Computed values

Cd3SeTe2 (space group Imm2) was studied in PBE, where its shear modulus (Hill average) equals 13.81 GPa, its Young's modulus (Hill average) equals 36.98 GPa, its Poisson's ratio (Hill average) equals 0.339, its longitudinal speed of sound in a polycrystal equals 3.219 km/s and its transverse speed of sound in a polycrystal equals 1.589 km/s.
Within LDA, As6B5In (space group Amm2) is found to have a volume of 19 Å³/atom.
ordered Sn0.2Ge0.4Si0.4 (space group R3m) was studied in PBE, where its lattice constant a equals 4.113 Å, its lattice constant c equals 50.49 Å, its density equals 4.312 g/cm³ and its mean distance to the nearest neighbour equals 2.457 Å.
Within PET-OMat-S (machine-learned potential), Co2Fe5Ni3 (space group P2/m) (+1% [010] uniaxial strain) is found to have a volume of 11 Å³/atom.
wurtzite SiGe (space group P63mc) (-2.25% uniaxial strain along [1-100], other dimensions held) was studied in PBE, where its calculated band gap equals 0.2 eV. Experiment gives Si0.5Ge0.5 (alloy, amorphous) an optical gap of 1.45 eV (film, hydrogenated a-Si,Ge:H, about 50 at.% Ge, glow discharge, Tauc plot).
TaWCo6 (space group P4/mmm) was studied in PET-OMat-S (machine-learned potential), where its energy of formation equals -0.2 eV/atom.
Within LAK, AgNaO (space group F-43m) (remark: doubtful: it includes the strain energy of another functional's geometry) is found to have an energy of formation of -0.8 eV/atom.
RhTa2 (space group I4/mcm) was studied in PET-OMAD-S (machine-learned potential), where its shear modulus (Hill average) equals 54.62 GPa, its Young's modulus (Hill average) equals 151.3 GPa, its elastic constant C11 equals 304.5 GPa, its elastic constant C12 equals 193.8 GPa, its elastic constant C13 equals 154.2 GPa and its elastic constant C33 equals 355.3 GPa.